First-principles data

Q: What does DFT-r2SCAN give for orthorhombic Cd2HgPoSe2 (Imm2, no. 44)?
A: The formation enthalpy is -0.5 eV per atom.

Task: estimate the DFT-r2SCAN result for LaRu2As2 (I4/mmm).
Answer: formation enthalpy -0.9 eV per atom

Q: What does DFT-PBEsol give for tetragonal CdHgMg (I4mm, no. 107)?
A: The formation enthalpy is -0.2 eV per atom.

Q: What does DFT-r2SCAN give for rhombohedral Zn4LiN3 (R-3m, no. 166)?
A: The formation enthalpy is -0.1 eV per atom.

Task: estimate the r2SCAN+rVV10 result for alpha-uranium(VI) oxide (P-3m1, no. 164).
Answer: formation enthalpy -3.2 eV per atom
Experiment gives UO3 (phase not stated) a formation enthalpy of -294 kcal/mol (298 K).

Q: What does DFT-r2SCAN give for orthorhombic ZrLi2K2Se4 (C222, no. 21)?
A: The formation enthalpy is -1.5 eV per atom.

Task: estimate the r2SCAN+rVV10 result for trigonal ThNa2Cl6 (P-31m, no. 162).
Answer: formation enthalpy -2.4 eV per atom

Task: estimate the DFT-PBEsol result for trigonal Sn2PdLi2 (P-3m1, no. 164).
Answer: formation enthalpy -0.5 eV per atom

Task: estimate the DFT-PBEsol result for hexagonal AlTi4C2P (P-6m2, no. 187).
Answer: formation enthalpy -0.9 eV per atom

Q: What does r2SCAN+U give for monoclinic CoZnNa2F6 (C2/m, no. 12)?
A: The formation enthalpy is -2.7 eV per atom.

Task: estimate the DFT-r2SCAN result for monoclinic TiPN3 (P2_1, no. 4).
Answer: formation enthalpy -0.9 eV per atom

Q: What does vdW-DF-cx give for Tl2SbF5 (Fmm2)?
A: The formation enthalpy is -2.1 eV per atom.